DFT results

[LAK on r²SCAN geometries] amorphous InGaZnO4 of low density (4.75 g/cm³), O vacancy (charge +1; the missing O was bonded to 3 In and 1 Ga; nearest metals In at 2.0 Å, In at 2.3 Å, In at 2.5 Å, Ga at 2.7 Å and Zn at 3.5 Å) (remark: not checked against measurements; a learned potential made the glass; this form is never the stable one in HSE06): standard deviation of the whole ESR pattern from In, Ga and H hyperfine splittings = 390.3 mT, standard deviation of the whole ESR pattern from In, Ga and H hyperfine splittings (without the nucleus that adds most) = 46.2 mT, participation ratio of the spin (as a share of a cell of about 170 atoms) = 0.043